Compound & Symmetry & System & Functional & Remark & Specific surface energy [J m⁻²] \\
\hline
AuAsTe & Cm & (010) surface plane, 8.0 Å thick film & LDA & doubtful: it includes the strain energy of another functional's geometry & 0.91 \\
TaNb$_2$Ge$_2$ & P4/mbm & (100) surface plane, 10.2 Å thick film & PET-MAD-S 1.6 (machine-learned potential) & - & 2.31 \\
Ag2CdSiS4 & I-42m & (100) surface, 13.8 Å film & r²SCAN+SOC & doubtful: it includes the strain energy of another functional's geometry & 0.73 \\
CsBeCl$_3$ & C2/m & (110) surface plane, 7.0 Å thick film & GGA-PBEsol & - & 0.11 \\
Nb$_2$CN & Imm2 & (100) surface plane, 8.9 Å thick film & PET-OMAD-S (machine-learned potential) & - & 2.81 \\
BaZn$_2$Sb$_2$ & P$\bar{3}$m1 & (10$\bar{1}$1) surface plane, 10.5 Å thick film & r²SCAN & - & 0.29 \\
Ta$_2$W$_2$VC$_5$ & I4/mmm & (110) surface plane, 8.7 Å thick film & HISS & doubtful: it includes the strain energy of another functional's geometry & 1.42 \\
AlBiNi2Ti2 & I-42d, tetragonal & (110) face, 8.3 Å film & GGA-PBEsol & - & 1.86 \\
In$_5$Se & Cm & (010) surface plane, 5.8 Å thick film & MACE-MPA-0 (machine-learned potential) & - & 0.29 \\
PdAg$_5$ & Cmmm & (010) surface plane, 12.0 Å thick film & EAM (force field) & - & 0.93 \\
Sc$_4$Ni$_2$GaGe$_4$ & C2/m & (110) surface plane, 11.4 Å thick film & SevenNet-0 (machine-learned potential) & - & 1.32 \\
PdTl2Cl6 & Fm-3m & (111) surface, 11.2 Å film & HSE & - & 0.05 \\
Y$_3$Ag$_2$In & P4/mmm & (110) surface plane, 10.2 Å thick film & HSE03 & doubtful: it includes the strain energy of another functional's geometry & 1.02 \\
SrMgHfPt$_2$ & I$\bar{4}$m2 & (100) surface plane, 8.7 Å thick film & r²SCAN & - & 1.22 \\
Fe$_5$NiAl$_6$ & Cmmm & (010) surface plane, 6.0 Å thick film & EAM (force field) & - & 1.27 \\
TaPtZn$_2$ & P4mm & (110) surface plane, 4.0 Å thick film & HSE03+SOC & doubtful: it includes the strain energy of another functional's geometry & 1.74 \\
MoCo$_3$Ni$_4$ & I4/mmm & (100) surface plane, 6.9 Å thick film & GGA-PBEsol & doubtful & 2.85 \\
Rh$_2$Pd & I4/mmm & (100) surface plane, 8.1 Å thick film & PET-MAD-S 1.6 (machine-learned potential) & - & 2.33 \\
Pd$_2$Cu$_7$ & P$\bar{3}$1m & (11$\bar{2}$0) surface plane, 4.5 Å thick film & HSE & doubtful: it includes the strain energy of another functional's geometry & 1.45 \\
Y$_5$N & R$\bar{3}$m & (11$\bar{2}$0) surface plane, 5.2 Å thick film & r²SCAN+SOC & doubtful: it includes the strain energy of another functional's geometry & 1.23 \\
Ca2MgWN4 & Pmn21 & (110) surface, 9.5 Å film & optB86b-vdW & doubtful: it includes the strain energy of another functional's geometry & 0.96 \\
CrAsTe & P2$_1$3 & (001) surface plane, 12.5 Å thick film & r²SCAN & doubtful: it includes the strain energy of another functional's geometry & 0.73 \\
lacunar spinel V4GaSe8 & F-43m & (001) surface, 15.1 Å film & MACE-MPA-0 (machine-learned potential) & - & 0.23 \\
ZrMoSi & Pnma & (001) surface plane, 8.2 Å thick film & HSE & doubtful: it includes the strain energy of another functional's geometry & 2.68 \\
Pt3AuZn4 & P4/mmm & (110) surface, 6.0 Å film & r²SCAN & - & 1.54 \\
RaCa$_2$As$_2$ & P$\bar{3}$m1 & (11$\bar{2}$0) surface plane, 4.9 Å thick film & PET-MAD-S 1.6+D3(BJ) (machine-learned potential) & - & 0.76 \\
Sc$_4$ZrNi$_5$ & P4/mmm & (110) surface plane, 6.6 Å thick film & r²SCAN+rVV10 & - & 1.66 \\
LiCl & P4$_2$/mnm & (001) surface plane, 11.8 Å thick film & MACE-MPA-0 (machine-learned potential) & - & 0.24 \\
Pd$_7$In & I4/mmm & (100) surface plane, 9.8 Å thick film & vdW-DF-cx & doubtful: it includes the strain energy of another functional's geometry & 1.93 \\
Y3NiCu2Al3 & P-62m & (10-10) surface, 12.0 Å film & LDA & doubtful: it includes the strain energy of another functional's geometry & 1.77 \\
Fe9PtPd2 & P-3m1 & (0001) surface, 12.7 Å film & MACE-MPA-0 (machine-learned potential) & - & 1.75 \\
Mg$_2$Cd$_2$S$_3$Te & R3m & (11$\bar{2}$0) surface plane, 10.5 Å thick film & r²SCAN+rVV10 & doubtful: it includes the strain energy of another functional's geometry & 0.51 \\